Computed values

| formula | symmetry | method | remark | magnetic moment [μB per atom] |
|---|---|---|---|---|
| SiTe2 | I-42d | r²SCAN | - | 0.00 |
| Al3B2 (aluminum boride) | R-3m | r²SCAN | - | 0.00 |
| NbMoMn3P5 | Pmn21 | r2SCAN+rVV10 | the magnetic order is undecided | 0.26 |
| SrIr5Ge3 (strontium iridium germanide) | P4/nmm | r²SCAN | - | 0.00 |
| Mg2IrO4 (magnesium iridium oxide) | C2/m | r²SCAN | the magnetic order is undecided | 0.01 |
| TiSnSi (titanium tin silicide) | Fdd2 | r²SCAN | - | 0.00 |
| Cu-Be compound CuBe2 | P-3m1 | r²SCAN | - | 0.00 |
| Pt7Al3O6 (platinum aluminum oxide) | P-3m1 | r²SCAN | the magnetic order is undecided | 0.05 |
| Cu5FeSc5CrO13 | P3m1 | r2SCAN+U | - | 0.12 |
| CaMgFe4O8 (calcium magnesium iron oxide) | P-31m | HSE | - | 0.00 |
| La3CuO5 (lanthanum copper oxide) | P-1 | r2SCAN+rVV10 | - | 0.00 |
| Cu2Mn(PO4)2 | P-1 | r2SCAN+U | the magnetic order is undecided | 0.00 |
| CoSnF7 | P21/c | r2SCAN+U+rVV10 | - | 0.00 |
| CsCuTe3Se | P2_12_12_1 | r2SCAN+rVV10 | - | 0.00 |
| NaSr2Ni2O6 (sodium strontium nickel oxide) | C2/c | r2SCAN+U | - | 0.00 |
| BiMnF6 (bismuth manganese fluoride) | P2_1/m | r2SCAN+U+rVV10 | the magnetic order is undecided | 0.50 |
| RuSiO4 | Pmma | r²SCAN | - | 0.00 |
| Au2Ga2SiO4 | P2_1/c | r²SCAN | - | 0.00 |
| Ba2YMoO6 (barium yttrium molybdenum oxide) | Fm-3m | r²SCAN | - | 0.10 |
| Cr3SnC | Pm-3m | r²SCAN | - | 0.00 |
| PtCuGe2 (platinum copper germanide) | Pnnm | r2SCAN+rVV10 | - | 0.00 |
| Hf6MnCo9Si2 (hafnium manganese cobalt silicide) | P-3m1 | r²SCAN | the magnetic order is undecided | 0.34 |
| Ge2Si3Se5 | C2 | r2SCAN+rVV10 | - | 0.00 |
| Cr-Co-Ga compound Cr3Co7Ga6 | P-4m2 | r²SCAN | - | 0.28 |